crystal; space group; theory; result
lithium palladium platinum hydride Li2PdPtH6; R-3, #148; r2SCAN; DOS(E_F) (with SOC) 0.11 per eV per atom
gold indium silicide Au8InSi2; C2/m, #12; r2SCAN; "plasma frequency ω_p 5.03 eV; r.m.s. Fermi speed 7.92 ×10⁵ m/s; product of resistivity and mean free path 16.7 ×10⁻¹⁶ Ω m²; lowest plasma frequency ω_p 4.77 eV; ω_p,max 5.46 eV; product of bulk resistivity and mean free path (ρ_0λ) along the optimal axis 14.9 ×10⁻¹⁶ Ω m²"